Crystal; Symmetry; System; Functional; Remark; Ionisation energy [eV]
ordered Al0.5Ga0.5Cl3; C2; two-dimensional structure, 2 layers thick; DFT (LDA); -; 8.01
rock salt YbTe; -; (001)-oriented surface, thickness t = 15.6 Å; DFT (r2SCAN); 4f levels left out; 4.86